Within derived from diffusion Monte Carlo on cohesion (with LDA's fixed nodes) and from the RPA on formation and cohesion (on r2SCAN's orbitals), cotunnite-type calcium dihydride is found to have a cohesive energy missed by the RPA of 0.14 eV per atom. SbSe2 (space group C2/m) was studied in derived from diffusion Monte Carlo on cohesion (with LDA's fixed nodes) and from the RPA on formation and cohesion (on r2SCAN's orbitals), where its cohesive energy missed by the RPA equals 0.04 eV per atom. calcium magnesium orthosilicate olivine was studied in derived from diffusion Monte Carlo on cohesion (with LDA's fixed nodes) and from the RPA on formation and cohesion (on r2SCAN's orbitals), where its cohesive energy missed by the RPA equals 0.31 eV per atom. elemental sulfur (S) (space group R-3) was studied in derived from diffusion Monte Carlo on cohesion (with LDA's fixed nodes) and from the RPA on formation and cohesion (on r2SCAN's orbitals), where its cohesive energy missed by the RPA equals 0.11 eV per atom. Within derived from diffusion Monte Carlo on cohesion (with LDA's fixed nodes) and from the RPA on formation and cohesion (on r2SCAN's orbitals), Al5Sb3Te3 (space group Pmm2) is found to have a cohesive energy missed by the RPA of 0.16 eV per atom. C4H7O4N7 (space group P-1) was studied in derived from diffusion Monte Carlo on cohesion (with LDA's fixed nodes) and from the RPA on formation and cohesion (on r2SCAN's orbitals), where its cohesive energy missed by the RPA equals 0.20 eV per atom. elemental selenium (Se) (space group R-3) was studied in derived from diffusion Monte Carlo on cohesion (with LDA's fixed nodes) and from the RPA on formation and cohesion (on r2SCAN's orbitals), where its cohesive energy missed by the RPA equals 0.10 eV per atom. Within derived from diffusion Monte Carlo on cohesion (with LDA's fixed nodes) and from the RPA on formation and cohesion (on r2SCAN's orbitals), AlVO4-type aluminium orthophosphate (space group P-1) is found to have a cohesive energy missed by the RPA of 0.33 eV per atom. Within derived from diffusion Monte Carlo on cohesion (with LDA's fixed nodes) and from the RPA on formation and cohesion (on r2SCAN's orbitals), Li3P11 (space group R3) is found to have a cohesive energy missed by the RPA of 0.01 eV per atom. BaBS3 (space group P21/c) was studied in derived from diffusion Monte Carlo on cohesion (with LDA's fixed nodes) and from the RPA on formation and cohesion (on r2SCAN's orbitals), where its cohesive energy missed by the RPA equals 0.19 eV per atom. Within derived from diffusion Monte Carlo on cohesion (with LDA's fixed nodes) and from the RPA on formation and cohesion (on r2SCAN's orbitals), SrAlSiN3 (space group P21) is found to have a cohesive energy missed by the RPA of 0.19 eV per atom. B3 beryllium monosulfide was studied in derived from diffusion Monte Carlo on cohesion (with LDA's fixed nodes) and from the RPA on formation and cohesion (on r2SCAN's orbitals), where its cohesive energy missed by the RPA equals 0.12 eV per atom. Within derived from diffusion Monte Carlo on cohesion (with LDA's fixed nodes) and from the RPA on formation and cohesion (on r2SCAN's orbitals), BaSeF (space group Cmce) is found to have a cohesive energy missed by the RPA of 0.18 eV per atom. Within derived from diffusion Monte Carlo on cohesion (with LDA's fixed nodes) and from the RPA on formation and cohesion (on r2SCAN's orbitals), C6H6O8N4 (space group P-1) is found to have a cohesive energy missed by the RPA of 0.20 eV per atom. ordered MgTe0.25Se0.75 (space group R-3m) was studied in derived from diffusion Monte Carlo on cohesion (with LDA's fixed nodes) and from the RPA on formation and cohesion (on r2SCAN's orbitals), where its cohesive energy missed by the RPA equals 0.19 eV per atom. Ba2MgH6 (space group P-3m1) was studied in derived from diffusion Monte Carlo on cohesion (with LDA's fixed nodes) and from the RPA on formation and cohesion (on r2SCAN's orbitals), where its cohesive energy missed by the RPA equals 0.08 eV per atom.